Computed values

MgPd₂Sb(110) surface (space group Fm3̄m), d_slab = 6.8 Å / WC / work function 4.49 eV
Sc₄RhPd₂Ag(101̄0) surface (space group R3̄m), d_slab = 4.0 Å / GGA-PBEsol / work function 3.27 eV
Ti2TaRu3 (space group Cmmm), (010) surface, 6.5 Å film / r2SCAN meta-GGA / work function 4.54 eV
SrZn₂Ge₂(100) surface (space group P4/nmm), d_slab = 4.3 Å / DFT-LDA / work function 3.95 eV
Pt4S2Se3Te3, Sb substituting for Te (site 1 of 3) in a sheet, 1 in 6 / HSE06+D3(BJ) (remark: doubtful) / work function 4.66 eV
LaPdGaAl (space group R3m), (11-20) surface, 8.5 Å film / BLYP / work function 3.02 eV
Nb2V2C3 (space group C2/m), (001) surface, 14.9 Å film / HSE06 hybrid DFT / work function 3.63 eV
RuNiCu(010) surface (space group Imm2), d_slab = 5.4 Å / GGA-PBEsol / work function 5.08 eV
TiPt₈(100) surface (space group I4/mmm), d_slab = 16.6 Å / v2-sregTM / work function 5.21 eV
half-Heusler MgPdSb(110) surface, d_slab = 19.9 Å / DFT-LDA / work function 4.62 eV
Pt₂NiCu₃(100) surface (space group C2/m), d_slab = 11.7 Å / HSE06 hybrid DFT / work function 4.62 eV
HfTi₂Se, (110)-oriented film, ~10 Å thick, indexed on the ordered crystal's axes / mTASK / work function 2.57 eV
ScNi2Ge2 (space group I4/mmm), (100) surface, 7.7 Å film / HSE06 hybrid DFT / work function 4.37 eV
Sc4Ru2PdGa (space group R-3m), (11-20) surface, 4.5 Å film / HSE06 hybrid DFT / work function 3.35 eV
In2BiTe (space group Cmcm), (001) surface, 6.1 Å film / r2SCAN meta-GGA / work function 4.60 eV
CoPt₃Ni₃, (010)-oriented film, thickness ≈ 7 Å, indices referred to the ordered cell, Ru substituted for the outermost Pt / HSE06 hybrid DFT (remark: doubtful) / work function 4.62 eV
La2Pd6Al, (10-10) film, about 10 Å thick (on the ordered crystal's own axes), with Y for the outermost La / r2SCAN meta-GGA / work function 3.64 eV
MoSi2-type OsAl₂(101) surface, d_slab = 8.9 Å / TASK / work function 4.26 eV
MgIr₂(101̄0) surface (space group P6₃/mmc), d_slab = 8.9 Å / r2SCAN+SOC / work function 4.16 eV
Y₃AsS₂(100) surface (space group Immm), d_slab = 7.9 Å / HSE06 hybrid DFT / work function 2.80 eV
ordered LaP₀.₈As₀.₂, (001)-oriented film, slab thickness ca. 11 Å, Miller indices {110} in the underlying cubic lattice, Nd substitution at the outermost La positions / r2SCAN meta-GGA / work function 3.53 eV
Ti₄SiC₂As(112̄0) surface (space group P6̄m2), d_slab = 6.2 Å / vdW-DF3-opt1 / work function 3.77 eV
Hf₄RuRh₃(100) surface (space group I4/mmm), d_slab = 11.3 Å / HSE06 hybrid DFT / work function 4.28 eV
CaAg2In (space group Fm-3m), (110) surface, 4.9 Å film / HSEsol (remark: doubtful) / work function 3.14 eV